DFT results

| formula | symmetry | system | functional | result | expt. |
|---|---|---|---|---|---|
| Cu3SnO4 | P21/c | - | r2SCAN+rVV10 | mass density 6.71 g/cm3; formation energy with respect to competing phases 128 meV per atom; E_coh 4.41 eV atom⁻¹; density of states at the Fermi level 0.06 per eV per atom | - |
| Al5N4 | I-4m2 | - | r²SCAN | mass density 3.11 g/cm3; formation energy with respect to competing phases 65 meV per atom; E_coh 5.51 eV atom⁻¹; density of states at the Fermi level 0.04 per eV per atom | - |
| Cu3Fe3Sc5CrO15 | P31m | - | r2SCAN+U | mass density 4.56 g/cm3; formation energy with respect to competing phases 41 meV per atom | - |
| BiScSe3 | R3m | - | r2SCAN+rVV10 | mass density 6.17 g/cm3; formation energy with respect to competing phases 42 meV per atom; E_coh 4.14 eV atom⁻¹ | - |
| Au2RuO3 | Pm | - | r²SCAN | mass density 11.22 g/cm3; formation energy with respect to competing phases 48 meV per atom; E_coh 4.20 eV atom⁻¹; density of states at the Fermi level 0.31 per eV per atom | - |
| AuSb4P5 | P2 | - | r2SCAN+rVV10 | mass density 5.56 g/cm3; formation energy with respect to competing phases 47 meV per atom; E_coh 3.26 eV atom⁻¹; density of states at the Fermi level 0.08 per eV per atom | - |
| ordered Ba0.6Ca0.4O | P4 | - | r²SCAN | mass density 4.97 g/cm3; formation energy with respect to competing phases 107 meV per atom; E_coh 5.28 eV atom⁻¹ | - |
| NaPdZn | Pmmm | - | r²SCAN | mass density 4.96 g/cm3; formation energy with respect to competing phases 21 meV per atom; E_coh 2.59 eV atom⁻¹; density of states at the Fermi level 0.29 per eV per atom | - |
| Al3NTe3 | P1 | - | r2SCAN+rVV10 | mass density 4.29 g/cm3; formation energy with respect to competing phases 99 meV per atom; E_coh 4.12 eV atom⁻¹ | - |
| Re3HSe4 | Cmcm | - | r2SCAN+rVV10 | mass density 8.92 g/cm3; formation energy with respect to competing phases -43 meV per atom; E_coh 5.03 eV atom⁻¹ | - |
| LaRuSiO5 | C2/c | - | r²SCAN | mass density 5.89 g/cm3; formation energy with respect to competing phases 98 meV per atom; E_coh 6.28 eV atom⁻¹ | - |
| Sc2Ir2B | Pnma | - | r²SCAN | mass density 10.76 g/cm3; formation energy with respect to competing phases 186 meV per atom; E_coh 6.54 eV atom⁻¹; density of states at the Fermi level 0.14 per eV per atom | - |
| Hf2CuSi3 | P63/mmc | - | r²SCAN | mass density 9.55 g/cm3; formation energy with respect to competing phases 221 meV per atom; E_coh 5.49 eV atom⁻¹; density of states at the Fermi level 0.42 per eV per atom | - |
| Ti16CrAl15 | P4/mmm | - | r²SCAN | mass density 3.93 g/cm3; formation energy with respect to competing phases 11 meV per atom; E_coh 4.55 eV atom⁻¹; density of states at the Fermi level 0.60 per eV per atom | - |
| SiS3 | Pmma | - | r2SCAN+rVV10 | mass density 2.24 g/cm3; formation energy with respect to competing phases 155 meV per atom; E_coh 3.92 eV atom⁻¹; density of states at the Fermi level 0.08 per eV per atom | - |
| rutile HfO2 | - | - | r²SCAN | mass density 9.27 g/cm3; formation energy with respect to competing phases 41 meV per atom; E_coh 7.78 eV atom⁻¹ | HfO2 (monoclinic, P21/c): cohesive energy = 7.81 eV per atom (atomization enthalpy at 298 K, thermochemical cycle); HfO2 (phase not stated): density = 10.108 g/cm³ (X-ray diffraction) |
| BaRh2Ge2As4 | P21/c | - | r²SCAN | mass density 6.95 g/cm3; formation energy with respect to competing phases 245 meV per atom; E_coh 3.99 eV atom⁻¹; density of states at the Fermi level 0.29 per eV per atom | - |
| Ba3CaGeN4 | Cc | - | r²SCAN | mass density 5.14 g/cm3; formation energy with respect to competing phases -9 meV per atom; E_coh 4.26 eV atom⁻¹ | - |
| NiAs-type IrSn | P63/mmc | - | r²SCAN | mass density 13.30 g/cm3; formation energy with respect to competing phases -20 meV per atom; E_coh 5.45 eV atom⁻¹; density of states at the Fermi level 0.37 per eV per atom | - |
| Ta2PtSn3 | I4/mmm | - | r²SCAN | mass density 12.34 g/cm3; formation energy with respect to competing phases 206 meV per atom; E_coh 5.31 eV atom⁻¹; density of states at the Fermi level 0.58 per eV per atom | - |
| Cu2PdGeO5 | P2/m | - | r²SCAN | mass density 6.01 g/cm3; formation energy with respect to competing phases 110 meV per atom; E_coh 4.31 eV atom⁻¹; density of states at the Fermi level 0.14 per eV per atom | - |
| Au5Ge2As3 | P-1 | spin-unpolarized | r2SCAN+rVV10 | mass density 10.93 g/cm3; E_coh 3.68 eV atom⁻¹; density of states at the Fermi level 0.167 per eV per atom | - |
| AuSbP5 | P21/m | spin-unpolarized | r2SCAN+rVV10 | mass density 5.32 g/cm3; E_coh 3.49 eV atom⁻¹; density of states at the Fermi level 0.115 per eV per atom | - |
| MgNiAl5 | P4/mmm | - | r²SCAN | mass density 3.19 g/cm3; formation energy with respect to competing phases 52 meV per atom; E_coh 3.66 eV atom⁻¹; density of states at the Fermi level 0.38 per eV per atom | - |
| Nb2V5Cu3 | Pmma | - | r²SCAN | mass density 7.53 g/cm3; formation energy with respect to competing phases 42 meV per atom; E_coh 4.79 eV atom⁻¹; density of states at the Fermi level 1.10 per eV per atom | - |
| K9Co7O16 | C2 | - | r2SCAN+U | mass density 3.33 g/cm3; formation energy with respect to competing phases 63 meV per atom | - |
| La2PtGe2 | I41/amd | - | r²SCAN | mass density 8.28 g/cm3; formation energy with respect to competing phases 47 meV per atom; E_coh 5.32 eV atom⁻¹; density of states at the Fermi level 0.63 per eV per atom | - |
| CrTa17N9 | Cm | - | r²SCAN | mass density 15.21 g/cm3; formation energy with respect to competing phases 36 meV per atom; E_coh 7.72 eV atom⁻¹; density of states at the Fermi level 0.34 per eV per atom | - |
| PbWO3 | P1 | - | r2SCAN+U | mass density 9.97 g/cm3; formation energy with respect to competing phases 57 meV per atom; density of states at the Fermi level 0.15 per eV per atom | - |
| Ti2Sn | P63/mmc | - | r²SCAN | mass density 6.52 g/cm3; E_coh 4.58 eV atom⁻¹; density of states at the Fermi level 0.258 per eV per atom | - |
| Ag4RuO5 | C2/c | - | r²SCAN | mass density 7.26 g/cm3; formation energy with respect to competing phases 7 meV per atom; E_coh 3.67 eV atom⁻¹; density of states at the Fermi level 0.18 per eV per atom | - |
| MoOBr2 | C2/c | - | r2SCAN+U+rVV10 | mass density 4.36 g/cm3; formation energy with respect to competing phases 80 meV per atom | - |